Calculated properties

compound; case; method; result
third transition state in the aqueous cleavage of the Si-O bond of SiH-O at a corner of the cage Si4O6, whose other corners bear H (a cluster model of hydrogen silsesquioxane) by water; "3 further explicit waters, in pure water, associative path; at this point: Si-O breaks and 2 H transfers"; B3LYP-D4/C-PCM; "d(Si–O) for the bond to the leaving group 2.110 Å; magnitude of the imaginary frequency ν‡ 179 1/cm"
the third intermediate in the aqueous cleavage of the Si-O bond of Si(OSiH3)F2-OSiH3 (a cluster model of SiO2) by H3PO4 with H3O⁺; "3 further explicit waters, etchant at 1 mol/L, its parts already together, associative path; at this point: adduct"; B3LYP-D4/C-PCM; d(Si–O) for the bond to the leaving group 1.900 Å
the fourth intermediate in the aqueous cleavage of the Si-O bond of Si(OSiH3)2(OH)-OSiH3 (a cluster model of SiO2) by NH3; "3 further explicit waters, etchant at 1 mol/L, associative path; at this point: adduct"; B3LYP-D4/C-PCM; "d(Si–O) for the bond to the leaving group 2.051 Å; Si–N bond distance (new bond) 1.968 Å; angle of the new bond relative to the bond to the leaving group 83 °"
second intermediate in the aqueous cleavage of the Si-O bond of SiF3-OSiH3 (a cluster model of SiO2) by HF with acetic acid; "3 further explicit waters, etchant at 1 mol/L, its parts already together, associative path; at this point: adduct"; B3LYP-D4/C-PCM; d(Si–O) for the bond to the leaving group 1.886 Å
second transition state in the aqueous cleavage of the Si-O bond of Si(OH)2-O in the ring Si(OH)2O(Si(OH)2O)2 (a cluster model of strained SiO2) by water (helped by H3PO4); "3 further explicit waters, etchant at 1 mol/L, associative path; at this point: Si-O breaks and 3 H transfers"; B3LYP-D4/C-PCM; "d(Si–O) for the bond to the leaving group 1.898 Å; magnitude of the imaginary frequency ν‡ 497 1/cm"
intermediate in the aqueous cleavage of the Si-O bond of Si(CH3)2-O in the ring Si(CH3)2O(SiH2O)2 (a cluster model of a low-k organosilicate) by HF; "3 further explicit waters, etchant at 1 mol/L, associative path; at this point: adduct"; B3LYP-D4/C-PCM; "d(Si–O) for the bond to the leaving group 1.928 Å; Si–F bond distance (new bond) 1.761 Å; angle of the new bond relative to the bond to the leaving group 174 °"
intermediate species in Si–O bond rupture through attack of HF2⁻ on Si(OH)3-OSi(OH)3 (a molecular model of SiO2) in aqueous medium; "no further explicit waters, etchant at 1 mol/L, associative path; at this point: adduct"; B3LYP-D4/C-PCM; "d(Si–O) for the bond to the leaving group 1.734 Å; Si–F bond distance (new bond) 1.730 Å; angle of the new bond relative to the bond to the leaving group 177 °"
third transition state (TS3) in the mechanism by which HF breaks the Si–O bond of Si(OSiH3)(OH)2-OSiH3 (a cluster representing SiO2) in water; "6 further explicit waters, etchant at 1 mol/L, associative path; at this point: Si-O breaks"; B3LYP-D4/C-PCM; "d(Si–O) for the bond to the leaving group 2.221 Å; magnitude of the imaginary frequency ν‡ 123 1/cm"